compound; symmetry; system; functional; remark; result
HfTi2VN4; P4mm; Sn substituting for Ti (site 1 of 2), 1 in 8; r2SCAN; doubtful: the cells may be in different spin or electronic states, so their differences needn't come from the stated change; substitutional energy 5.5 eV
NaAuO₂(100) slab; Cmcm, no. 63; 5.4-Å-thick slab; r²SCAN+D4; -; E_vac − E_VBM 4.6 eV
Hf₄O; R3̄, no. 148; neutral N interstitial (Nᵢ), 30 atoms per supercell; TM; -; theoretical highest occupied to lowest unoccupied eigenvalue gap 0.000 eV
Sr₂CN₂F₂; P3̄m1, no. 164; -; PBEsol; -; lowest q = 0 optical phonon frequency ν_opt (minus sign if imaginary) 70.45 cm^-1
Ba₂GeSe₄; P2₁/m, no. 11; P incorporated on the Se sublattice (PSe) (site 2 of 3), 1/16 substitution; PBEsol; -; "total spin moment m_s of the cell 1 Bohr magnetons; max. atomic spin moment m_s 0.233 Bohr magnetons"
Pt₇Cu₄(010) slab; P1̄, no. 2; 9.2-Å-thick slab; vdW-DF-cx; -; DOS within ~0.2 eV of E_F 1.016 states/eV per atom
MoRu2Al; -; (110) film, about 8 Å thick, with Cu for the outermost Ru; PBEsol; -; vacuum work function 4.5 eV
MnAu₃; -; thin (0001)-oriented layer, thickness of about 9 Å, with substitution of the outermost Au by Cu; r2SCAN; doubtful; "DOS within ~0.2 eV of E_F 0.393 states/eV per atom; spin polarisation near the Fermi level -3.12 %"
Zr₂Ir₃In₂; Cm, no. 8; -; r2SCAN; -; mean atomic volume 19 A^3/atom
InAl₃As₃Sb(112̄0) slab; P3m1, no. 156; 10.4-Å-thick slab; PET-OMat-S (machine-learned potential); -; surface energy 0.5 J m-2
Li₃Al₂GaO₆; C2/m, no. 12; -; PBEsol; -; effective mass of electrons 0.52 m0
In4GaAsSb4; R3m; neutral Sb vacancy (site 2 of 4), 30-atom cell; LDA; -; DOS within ~0.4 eV of E_F 0.148 states/eV per atom
HfPt₂S₃Se₃; P3m1, no. 156; Br incorporated on the S sublattice (BrS) (site 1 of 3), 1/12 substitution; rVV10; doubtful; "total spin moment m_s of the cell 1 Bohr magnetons; max. atomic spin moment m_s 0.159 Bohr magnetons"
BaMgCu2; R-3m; -; PBEsol; -; "elastic tensor component C13 18.57 GPa; elastic tensor component C33 57.12 GPa; elastic tensor component C44 11.95 GPa; ν (Hill average) 0.324; longitudinal wave velocity of the polycrystalline aggregate 3.506 km s⁻¹; aggregate shear-wave velocity V_S 1.791 km s⁻¹"
periclase (MgO); -; Au incorporated on the Mg sublattice (AuMg), 1/16 substitution; mTASK; -; "total spin moment m_s of the cell 1.001 Bohr magnetons; max. atomic spin moment m_s 0.519 Bohr magnetons"
La₂TiIr₄Ge₃; P4̄m2, no. 115; neutral Ir self-interstitial (Irᵢ), 30 atoms per supercell; SCAN+rVV10; -; DOS within ~0.4 eV of E_F 0.516 states/eV per atom